the In0.625Ga0.375As0.6875P0.3125/In0.5Al0.5As0.375P0.625 interface grown on InP(001) was studied in HSE06 + SOC, where its hole barrier from In0.625Ga0.375As0.6875P0.3125 into In0.5Al0.5As0.375P0.625 equals 0.317 eV and its calculated band gap of In0.625Ga0.375As0.6875P0.3125 equals 0.810 eV.